Calculated properties

1. Al on Zr's site in a stack of orthorhombic Hf0.5Zr0.5O2 between TiN(111) electrodes with 5.6 more O per nm², 3.1 Å from the electrode's outer plane at interface 2, in the orthorhombic Hf0.5Zr0.5O2, at a site bonded to 6 O, 6.3×10¹³ per cm²: HSE06 (remark: one site in one model; run without spin; a hybrid's energy for a metal is a doubtful reference; not checked against measurements) formation energy at the Fermi level of the electrode, with fcc Al and hcp Zr as reservoirs 0.64 eV